Formula, Symmetry, Case, Theory, Result
Er2Fe12P7, P-6, -, GGA-PBE, lattice constant a 8.933 Å; lattice constant c 3.630 Å
Mo3ReS4Se4, P3m1, -, PBE+D3(BJ), lattice constant a 3.197 Å; lattice constant c 24.75 Å; density 6.961 g/cm³; mean distance to the nearest neighbour 2.450 Å; shortest distance from Mo to its first shell of neighbours 2.402 Å; longest distance from Mo to its first shell of neighbours 2.519 Å
InAlO3, P63/mmc, -, GGA-PBE, lattice constant a 3.286 Å; lattice constant c 12.03 Å; density 5.603 g/cm³; mean distance to the nearest neighbour 1.958 Å; shortest distance from In to its first shell of neighbours 2.197 Å; longest distance from In to its first shell of neighbours 2.197 Å
SnSi6Ge7, C2, (100) in-plane biaxial strain of -1%, GGA-PBEsol, lattice constant a 12.62 Å; lattice constant b 5.561 Å; lattice constant c 8.789 Å; density 4.322 g/cm³; mean distance to the nearest neighbour 2.402 Å; shortest distance from Si to its first shell of neighbours 2.384 Å
GaScN2, P3m1, -, GGA-PBEsol, lattice constant a 3.095 Å; lattice constant c 14.86 Å; density 5.764 g/cm³; mean distance to the nearest neighbour 2.163 Å
ZrSnSSe3, P3m1, -, r2SCAN+D3(BJ), lattice constant a 3.775 Å; lattice constant c 12.26 Å; density 5.256 g/cm³; mean distance to the nearest neighbour 2.656 Å; shortest distance from Se to its first shell of neighbours 2.698 Å; longest distance from Se to its first shell of neighbours 2.703 Å
NaLaSn2O6, Fm-3m, at 2.5 GPa, r²SCAN, lattice constant a 8.027 Å; density 6.361 g/cm³; mean distance to the nearest neighbour 2.173 Å; shortest distance from Na to its first shell of neighbours 2.838 Å; longest distance from Na to its first shell of neighbours 2.838 Å; change in volume -1.359 %
ordered Cd0.5Zn0.5S, P-4m2, -, r²SCAN, lattice constant a 3.957 Å; lattice constant c 5.707 Å; density 4.497 g/cm³; mean distance to the nearest neighbour 2.398 Å